Simulation summary

diffusion of the Si vacancy along the coincidence interface of Si-terminated NiSi2(111) with N-terminated TiN(111), 7:12 lattice match, 10.9° rotation, strains of -2.8% and -2.8% in TiN by RPBE (remark: the same calculation in r2SCAN missed its lab check; an idealized interface) → E$_{seg}$ relative to the same defect in bulk NiSi$_{2}$ (negative = bound) -0.22 eV